When a neutral Yb vacancy defect (Vac_Yb) in cubic Ba2YbReO6 (space group No. 225) (40-atom supercell) is calculated with DFT (PBEsol), the N(E) within ~0.4 eV of EF is 0.859 states/eV per atom. When a neutral Sb vacancy defect (Vac_Sb) in tetragonal CoNi2Sb (space group No. 123) (32-atom supercell) is calculated with r2SCAN meta-GGA, the N(E) within ~0.4 eV of EF is 0.681 states/eV per atom, the spin polarization around the Fermi energy is -26.43 %, the total magnetic moment per cell is 16.96 Bohr magnetons and the largest local spin magnetic moment μ_spin is 1.762 Bohr magnetons. We ran r2SCAN+D3(BJ) on Bi substituting for Te (site 1 of 2) in TiTe2 (space group P63mc) (1 in 16) and found that its N(E) within ~0.4 eV of EF is 0.452 states/eV per atom. When 1T-platinum diselenide is calculated with DFT-LDA, the N(E) within ~0.4 eV of EF is 0.272 states/eV per atom.